First-principles data

- Pb2ZrTiO6 in P4/mmm, no. 123: PBEsol (remark: doubtful: the differences between the cells may be largely numerical noise or rounding) electron effective mass m* 0.77 m_e
- ZrSiC2 in P63mc, no. 186, -2% biaxial strain in the (0001) plane: optB88-vdW electron effective mass m* 0.47 m_e
- SnGe2SeTe2 in P3m1, no. 156: LDA electron effective mass m* 0.20 m_e
- Al3PAsBi in Imm2, no. 44: LDA (remark: doubtful) electron effective mass m* 0.14 m_e
- cubic CsPbBr3: revPBE+SOC electron effective mass m* 0.16 m_e
- Be3Zn3S4Se2 in Cm, no. 8, +1% uniaxial strain along [001]: GLLB-SC electron effective mass m* 0.24 m_e
- InAlO3 in R3c, no. 161: WC electron effective mass m* 0.27 m_e
- BiSi2TaO8 in I-4m2, no. 119: PBE electron effective mass m* 1.26 m_e
- Mg2GaAl3O8 in Cm, no. 8, -0.75% uniaxial strain along [010]: PBEsol+D3 electron effective mass m* 0.34 m_e
- Bi3AlO6 in Imm2, no. 44: PBEsol electron effective mass m* 0.75 m_e
- TlGeI3 in R3m, +1.6% uniaxial strain along [0001], other dimensions held: PBEsol electron effective mass m* 0.18 m_e
- InAlP2 in R3m, no. 160, +2% biaxial strain in the (0001) plane: r2SCAN (remark: doubtful) electron effective mass m* 0.14 m_e
- LiNbO2 in P63/mmc, at 3 GPa: mBJ electron effective mass m* 1.82 m_e
- Sn2PbSiO8 in P2, no. 3: r2SCAN+rVV10 electron effective mass m* 0.21 m_e
- In2GaSb3N6 in Cm, no. 8: PBE electron effective mass m* 0.93 m_e
- ScN in P63/mmc, no. 194, +1.5% biaxial strain in the (0001) plane: GLLB-SC electron effective mass m* 0.46 m_e
- Pb2TiSnO6 in Pmm2: PBEsol electron effective mass m* 0.59 m_e
- Cs3AgS in P63/mmc, no. 194: r2SCAN electron effective mass m* 0.57 m_e
- SnPbO2 in Cmc21, no. 36: LDA (remark: doubtful) electron effective mass m* 0.27 m_e
- ScTaO4 in P-4m2, no. 115, on the lattice of AlTaO4: r2SCAN (remark: doubtful) electron effective mass m* 0.73 m_e
- KSrVO4 in Pnma, no. 62, -3% biaxial strain in the (100) plane: rSCAN (remark: doubtful) electron effective mass m* 4.65 m_e
- wurtzite AlN: GLLB-SC electron effective mass m* 0.32 m_e
- HfSi3C4 in P3m1, no. 156: GFN1-xTB (tight binding) (remark: doubtful) electron effective mass m* 2.80 m_e
- Ba3SrZr2Pb2O12 in I4mm: r2SCAN electron effective mass m* 0.23 m_e
- Mo2SeTe3 in P-6m2, -1% biaxial strain in the (0001) plane: rev-vdW-DF2 (remark: doubtful: the k-points may have missed a band edge, or a crossing of bands) electron effective mass m* 0.59 m_e
- Hf2TiSiO8 in I-4m2, no. 119, +1.2% shear strain between [110] and [001]: PBEsol electron effective mass m* 1.67 m_e
- LaY2LuO6 in P3m1, no. 156: PBE electron effective mass m* 1.71 m_e
- M'-type LuTaO4, +1% uniaxial strain along [010]: AM05 electron effective mass m* 1.97 m_e
- Cu2AlGaO4 in P-3m1, no. 164: PBE electron effective mass m* 0.52 m_e
- Sr2TiPbO6 in P4/mmm: LDA electron effective mass m* 0.21 m_e
- SnSi4C5 in R3m, no. 160, +3% biaxial strain in the (0001) plane: LDA electron effective mass m* 0.35 m_e
- Au3TaS2Te2 in Cmm2, no. 35, -2.4% biaxial strain in the (010) plane, other dimensions held: SCAN electron effective mass m* 0.26 m_e